First-principles data

When Zr4Au4AlGa3 (P-43m, cubic) (+1% axial strain in the [001] direction) is calculated with DFT (PBEsol), the threshold energy for strong absorption (10 per micrometer) is 1.247 eV, the R(589 nm) is 53.80 %, the RI at 589 nm is 5.174, the optical extinction coefficient at a wavelength of 589 nm is 2.585, the RI at 193 nm is 1.515 and the optical extinction coefficient at a wavelength of 193 nm is 2.056.
When FeCo4Cu3 (Pmmm, orthorhombic) ((100) plane strained biaxially by +3%) is calculated with DFT (PBEsol), the net magnetic moment μ is 1.2 μB per atom.
When unstrained GdCuSi (AlB2 type, P6/mmm) is measured, the saturation moment per atom is 2.3 μB. When GdCuSi (P63/mmc) (-3% biaxial strain in the (10-10) plane) is calculated with LDA+U+SOC, the net magnetic moment μ is 2.4 μB per atom.
We ran TASK on Pb3ZnSeTe3 (P3m1, trigonal) and found that its directional harmonic mean hole mass ⟨1/m_h*⟩⁻¹ is 0.580 m_0 and its optical transition energy (median) is 4.868 eV.